Simulation summary

When GeO2 doped to 10^18.3 cm⁻³ with aluminum, grown at 1000 °C in 10^−0.5 bar of hydrogen with the anion chemical potential a fraction 0.9 of the way from the anion-poor to the anion-rich limit, and subsequently annealed at 800 °C is calculated with our DFT code (r²SCAN) (remark: hydrogen from H2 or its compound with the anion, whichever gives it the lower chemical potential), the Fermi level at 300 K is 0.105 eV, the acceptor transition level relative to the VBM is 0.112 eV, the decimal logarithm of the solubility in atoms per cubic centimetre is 20.22 and the dopant chemical potential relative to saturation is -0.989 eV.

We ran VASP (PBEsol with hybrid band edges) on ZnO doped to 10^16.5 cm⁻³ with lithium, grown at 950 °C in 10^0 bar of hydrogen with the anion chemical potential a fraction 1 of the way from the anion-poor to the anion-rich limit, and subsequently annealed at 950 °C (remark: hydrogen from H2 or its compound with the anion, whichever gives it the lower chemical potential) and found that its Fermi level at 300 K is 0.467 eV, its acceptor transition level relative to the VBM is 0.400 eV, its log10 of the compensating charge concentration in cm⁻³ is 16.31, its decimal logarithm of the solubility in atoms per cubic centimetre is 20.49 and its dopant chemical potential relative to saturation is -0.825 eV.

We ran our DFT code (r²SCAN) on GaN doped with magnesium (10^17.2 atoms/cm³) and germanium (10^16.75 atoms/cm³) and grown in 10^−4 bar of hydrogen at 700 °C and anion share 1 (remark: hydrogen from H2 or its compound with the anion, whichever gives it the lower chemical potential) and found that its Fermi level at 300 K is 0.230 eV and its acceptor transition level relative to the VBM is 0.218 eV.